Calculated properties

r2SCAN meta-GGA gives BaSrLuBiO$_6$ (space group #4) a calculated electronic band gap of 2.4 eV.
HSE06 hybrid DFT predicts that Li$_2$Sn$_2$Se$_3$ (space group #14) has a calculated electronic band gap of 1.1 eV.
DD-r2SCANH predicts that DySiO (space group #166) (remark: 4f levels left out) has a calculated electronic band gap of 1.3 eV.
r2SCAN+rVV10 gives La(HCO$_2$)$_3$ (lanthanum formate) (space group #160) a calculated electronic band gap of 4.7 eV.